DFT results

## free-standing (111) slab of monoclinic (P21/c) Hf0.5Zr0.5O2 with 6 cation layers, alternating Hf and Zr layers, bare, 2 Gd and 1 V_O per 49 Å² cell with Gd substituted for Hf, dopants in the outermost cation layer
r2SCAN+rVV10 results
remark: not checked against measurements
dopant formation energy with bixbyite Gd2O3 as source and monoclinic HfO2 as sink: -0.436 eV per Gd
ΔE_vac(doped) − ΔE_vac(undoped) with ΔE_vac taken as dopant-side face minus far face: -0.34 eV

## a free-standing (010) film of 6 cation layers cut from polar orthorhombic (Pca21) ZrO2, polar axis c, 2×1 cell, bare, doped with 2 Gd for Zr and 1 O vacancy per 54 Å² cell, dopants in the second cation layer
LDA on r2SCAN+rVV10 geometries results
remark: not checked against measurements; the doped film is only metastable
dopant formation energy with bixbyite Gd2O3 as source and monoclinic ZrO2 as sink: -0.053 eV per Gd
ΔE_vac(doped) − ΔE_vac(undoped) with ΔE_vac taken as dopant-side face minus far face: 0.26 eV

## free-standing (101)-oriented anatase TiO2 film (I41/amd, 6 cation layers thick), 2×1 cell, bare, 2 Gd_Ti + 1 V_O per 39 Å² cell, dopants in the second cation layer
PBEsol on r2SCAN+rVV10 geometries results
remark: not checked against measurements
solution energy (taking up bixbyite Gd2O3 and giving off rutile TiO2): 0.757 eV per Gd
ΔE_vac(doped) − ΔE_vac(undoped) with ΔE_vac taken as dopant-side face minus far face: -0.47 eV

## unsupported 6-cation-layer (010) slab cleaved from ferroelectric o-HfO2 (Pca21), polar axis c, 2×1 cell, bare, doped with 2 Gd for Hf and 1 O vacancy per 53 Å² cell, dopants in the second cation layer at the face with the higher vacuum level before doping
r2SCAN on r2SCAN+rVV10 geometries results
remark: not checked against measurements
dopant formation energy with bixbyite Gd2O3 as source and monoclinic HfO2 as sink: -0.357 eV per Gd
vacuum-level offset relative to its undoped value (high-E_vac face minus low-E_vac face, labelled prior to doping): -0.47 eV